1. CuAu-ordered GaAlN2 (P-4m2): PW91 (remark: doubtful: it includes the strain energy of another functional's geometry) E − E(Pm) 9.28 meV per atom
2. RhCo (R-3m): r²SCAN (remark: doubtful: it includes the strain energy of another functional's geometry) E − E(Pm) -4.03 meV per atom
3. wurtzite SiGe (P63mc): Tersoff (force field) E − E(Pm) 0.67 meV per atom